Simulation summary

Formula & Symmetry & Functional & Remark & Result \\
\hline
Ba$_2$SiSe$_5$ & Cm & DFT-PBEsol & without LO-TO splitting & highest optical phonon frequency at Γ 449 1/cm \\
Sc$_2$In$_2$AlN$_5$ & R-3m & DFT-HSE06 & - & calculated direct band gap 2.982 eV \\
MoRu$_3$Ge$_2$ & P4/mmm & DFT (LDA) & - & B$_0$ 283 GPa \\
PtGe$_2$ & Pnnm & TASK & - & DOS near E$_F$ (about ±0.2 eV) 0.334 states/eV per atom \\